First-principles data

C₂N₂O₆S₂ in C2/c, no. 15, P = 1.5 GPa by rVV10 -> average volume per atom 12.0 Å³/atom
Cs₂HI in P4/mbm, no. 127, under biaxial strain of +1% in the (001) plane by PET-OMAD-S+D3(BJ) (machine-learned potential) -> frequency of the lowest Γ-point optical mode (negative values denote imaginary frequencies) -39.28 1/cm
RbNaZn₃O₄ in Cm, no. 8 by r2SCAN -> average volume per atom 13.8 Å³/atom
ScRhIn5 in P4/mmm by r2SCAN -> average volume per atom 21.8 Å³/atom
Hf2ZrSnS8 in P1, at 1.5 GPa by r²SCAN+D3(BJ) (remark: doubtful) -> electron effective mass m* 0.53 m_0
TaTi₃Bi₂P₂ in P3m1, no. 156 by HSE06 -> D(E) averaged from about 0.2 eV below to about 0.2 eV above E_F 0.331 states/eV per atom
CsUZrTe₅ in Pmma, no. 51, under +0.75% shear between [001] and [010] by SevenNet-l3i5 (machine-learned potential) -> elastic strain energy 0.026 meV atom⁻¹, shear stress 0.030 GPa
C₄H₈N₂O₂Se in P1̄, no. 2, under biaxial strain of -1% in the (010) plane by r²SCAN+D3(BJ) -> elastic strain energy 0.110 meV atom⁻¹, mean in-plane stress σ_∥ (positive = tensile) -0.223 GPa
K₂NbRuO₆ in Fm3̄m, no. 225 by PBEsol -> calculated band gap 0.00 eV
Sr₂Zn₇Al in P4̄m2, no. 115 by r2SCAN -> D(E) averaged from about 0.2 eV below to about 0.2 eV above E_F 0.457 states/eV per atom
Y₂Cu₂In in P4/mbm, no. 127 by LDA (remark: doubtful: it includes the strain energy of another functional's geometry) -> E_f -0.44 eV atom⁻¹
Sc₆TiV₃Ag₂ in I4mm, no. 107 by r2SCAN (remark: not the ground state; doubtful) -> E_f -0.05 eV atom⁻¹
Hf₂Ir₂Co₂InGa in P4̄m2, no. 115 by r²SCAN+rVV10 (remark: doubtful: it includes the strain energy of another functional's geometry) -> E_f -0.49 eV atom⁻¹
Ta₅Rh in Cmmm, no. 65 by PBEsol (remark: without LO-TO splitting) -> highest-frequency Γ mode without LO–TO splitting 194 1/cm
GeS₂ in I4̄2d, no. 122, +2% biaxial strain in (100), no Poisson relaxation by MACE-MPA-0 (machine-learned potential) -> elastic strain energy 3.860 meV atom⁻¹, mean in-plane stress σ_∥ (positive = tensile) 1.173 GPa
MoWC2 in P-6m2, on the lattice of NbMoC2 by r2SCAN -> average nearest-neighbor distance 2.231 angstrom, average W-site bond length (6 nearest neighbors) 2.230 angstrom
La₂Cr₂CSi₂ in I4/mmm, no. 139, P = 6 GPa by PBEsol -> D(E) averaged from about 0.2 eV below to about 0.2 eV above E_F 0.895 states/eV per atom
MgIn₂S₄ in P6₃mc, no. 186, +1% [11̄00] uniaxial strain by HSE06@PBE -> calculated band gap 1.46 eV
ErZnSn in P6₃/mmc, no. 194 by MACE-MPA-0 (machine-learned potential) -> average volume per atom 22.4 Å³/atom
NiCu₃O₆ in Cmmm, no. 65 by AM05 -> calculated band gap 0.00 eV
Bi2Se3 in P31c, +1% biaxial strain in the (10-10) plane by HSE06 -> electron effective mass m* 0.25 m_0; vs measured: unstrained Bi2Se3 (R-3m): electron mass 0.16 m_e (density-of-states, from transport, extrapolated to band edge)
Cd₂SnSiP₄ in I4̄, no. 82 by PBEsol -> electron effective mass m* 0.11 m_0
Sr9Cd4Bi9 in Pbam, +2% biaxial strain in the (010) plane, other dimensions held by MGGAC -> D(E) averaged from about 0.4 eV below to about 0.4 eV above E_F 0.294 states/eV per atom
PbHgS₂ in P3m1, no. 156 by PBEsol -> E_f -0.32 eV atom⁻¹